{"formula": "LaCu2In3 intermetallic", "sg": "P6/mmm", "xc": "HSE06", "elastic modulus C33 [GPa]": 122.8, "elastic modulus C44 [GPa]": 50.50, "Poisson's ratio ν_H in the Hill approximation": 0.265, "polycrystalline longitudinal elastic wave velocity v_l [km s⁻¹]": 4.032, "polycrystalline shear wave velocity [km s⁻¹]": 2.282, "Debye temperature from elastic constants [K]": 271.1}
{"formula": "titanium tantalum niobium nitride TiTa2Nb3N6", "sg": "P3m1", "xc": "PBEsol", "elastic modulus C33 [GPa]": 816.5, "elastic modulus C44 [GPa]": 204.3, "Poisson's ratio ν_H in the Hill approximation": 0.231, "polycrystalline longitudinal elastic wave velocity v_l [km s⁻¹]": 7.820, "polycrystalline shear wave velocity [km s⁻¹]": 4.624, "Debye temperature from elastic constants [K]": 697.1}
{"formula": "MgNi2Zn3", "sg": "P6/mmm", "xc": "HISS", "elastic modulus C33 [GPa]": 219.8, "elastic modulus C44 [GPa]": 49.25, "Poisson's ratio ν_H in the Hill approximation": 0.309, "polycrystalline longitudinal elastic wave velocity v_l [km s⁻¹]": 5.057, "polycrystalline shear wave velocity [km s⁻¹]": 2.661, "Debye temperature from elastic constants [K]": 364.6}
{"formula": "lanthanum yttrium iron carbide LaY3Fe4C4", "sg": "I4mm", "xc": "PBEsol", "elastic modulus C33 [GPa]": 110.4, "elastic modulus C44 [GPa]": 31.28, "Poisson's ratio ν_H in the Hill approximation": 0.273, "polycrystalline longitudinal elastic wave velocity v_l [km s⁻¹]": 5.123, "polycrystalline shear wave velocity [km s⁻¹]": 2.862, "Debye temperature from elastic constants [K]": 385.5}
{"formula": "yttrium zirconium indium nitride Y2ZrInN", "sg": "P4/mmm", "xc": "PBEsol", "elastic modulus C33 [GPa]": 241.1, "elastic modulus C44 [GPa]": 71.94, "free-carrier plasma energy averaged over all directions [eV]": 3.743, "free-carrier plasma energy in the ab plane [eV]": 3.878, "Drude plasma frequency for light polarized along c [eV]": 3.457, "direction-averaged resistivity scaling figure of merit (ρ_0λ) [10⁻¹⁶ Ω m²]": 16.06}
{"formula": "Mg3GaN3", "sg": "P4/mmm", "xc": "HSE06", "elastic modulus C33 [GPa]": 280.8, "elastic modulus C44 [GPa]": 9.30, "Poisson's ratio ν_H in the Hill approximation": 0.346, "polycrystalline longitudinal elastic wave velocity v_l [km s⁻¹]": 6.526, "polycrystalline shear wave velocity [km s⁻¹]": 3.168, "Debye temperature from elastic constants [K]": 462.8}
{"formula": "GdHBr2", "sg": "P63/mmc", "xc": "r²SCAN+D3(BJ)", "elastic modulus C33 [GPa]": 29.74, "elastic modulus C44 [GPa]": 7.07, "maximum spin magnetic moment on a single atom [μB]": 6.852, "Poisson's ratio ν_H in the Hill approximation": 0.239}
{"formula": "V2Ru3Zn", "sg": "P4/mmm", "xc": "HSE06", "elastic modulus C33 [GPa]": 362.1, "elastic modulus C44 [GPa]": 125.1, "Poisson's ratio ν_H in the Hill approximation": 0.274, "polycrystalline longitudinal elastic wave velocity v_l [km s⁻¹]": 6.509, "polycrystalline shear wave velocity [km s⁻¹]": 3.632, "Debye temperature from elastic constants [K]": 508.6}
{"formula": "barium lead iodide BaPb2I6", "sg": "R-3m", "xc": "rVV10", "elastic modulus C33 [GPa]": 20.19, "elastic modulus C44 [GPa]": 8.17, "Poisson's ratio ν_H in the Hill approximation": 0.319}
{"formula": "Cd2SeTe", "sg": "I-42d", "xc": "r2SCAN", "elastic modulus C33 [GPa]": 57.55, "elastic modulus C44 [GPa]": 21.46, "Poisson's ratio ν_H in the Hill approximation": 0.355, "polycrystalline longitudinal elastic wave velocity v_l [km s⁻¹]": 3.422, "polycrystalline shear wave velocity [km s⁻¹]": 1.622, "Debye temperature from elastic constants [K]": 171.2}
{"formula": "sodium scandium indium chloride NaScIn2Cl6", "sg": "R3", "xc": "HSE06", "elastic modulus C33 [GPa]": 16.69, "elastic modulus C44 [GPa]": 7.76, "Poisson's ratio ν_H in the Hill approximation": 0.335, "polycrystalline longitudinal elastic wave velocity v_l [km s⁻¹]": 2.819, "polycrystalline shear wave velocity [km s⁻¹]": 1.406, "Debye temperature from elastic constants [K]": 154.1}
{"formula": "zirconium tungsten molybdenum nitride Zr2WMo3N6", "sg": "P312", "xc": "PBEsol", "elastic modulus C33 [GPa]": 765.3, "elastic modulus C44 [GPa]": 262.1, "Poisson's ratio ν_H in the Hill approximation": 0.241, "polycrystalline longitudinal elastic wave velocity v_l [km s⁻¹]": 7.921, "polycrystalline shear wave velocity [km s⁻¹]": 4.627, "Debye temperature from elastic constants [K]": 698.3}
{"formula": "Hf3S5Te", "sg": "R3", "xc": "rVV10", "elastic modulus C33 [GPa]": 34.56, "elastic modulus C44 [GPa]": 8.42, "Γ-point frequency of the computational cell's topmost phonon branch [cm^-1]": 303.3, "Poisson's ratio ν_H in the Hill approximation": 0.234}
{"formula": "zirconium tin telluride ZrSn2Te6", "sg": "P-31m", "xc": "r²SCAN+rVV10", "remark": "doubtful: it relaxed to a cell whose proportions differ from the given one's by over 8%", "elastic modulus C33 [GPa]": 30.55, "elastic modulus C44 [GPa]": 3.34, "Poisson's ratio ν_H in the Hill approximation": 0.384}
{"formula": "cesium lithium sulfide CsLiS", "sg": "R-3m", "xc": "PBEsol", "elastic modulus C33 [GPa]": 4.46, "elastic modulus C44 [GPa]": 1.80, "Poisson's ratio ν_H in the Hill approximation": 0.221, "polycrystalline longitudinal elastic wave velocity v_l [km s⁻¹]": 1.872, "polycrystalline shear wave velocity [km s⁻¹]": 1.120, "Debye temperature from elastic constants [K]": 118.4}
{"formula": "Ir3Ga2Al", "sg": "P4/mmm", "xc": "r2SCAN", "elastic modulus C33 [GPa]": 321.5, "elastic modulus C44 [GPa]": 85.32, "Poisson's ratio ν_H in the Hill approximation": 0.361, "polycrystalline longitudinal elastic wave velocity v_l [km s⁻¹]": 4.812, "polycrystalline shear wave velocity [km s⁻¹]": 2.241, "Debye temperature from elastic constants [K]": 314.0}